a-SiO₂ slab with 4.1 surface OH per nm², bis(ethylbenzene)molybdenum adsorbed on a full inhibitor layer of trimethoxy(propyl)silane (bound by Si(nPr)(OMe)3 + H* → SiC5H13O2* + CH4O; 2.8 per nm²), less one molecule per cell,, 1.45 nm² cell by r²SCAN+rVV10 (remark: one patch of a glass that a learned potential made; the slab has a lower form) → shortest distance from the molecule's H to the surface's O 2.36 Å, height of the precursor's Mo above the undisturbed layer's top heavy atom 1.2 Å, net Bader charge of the adsorbed molecule 0.03 e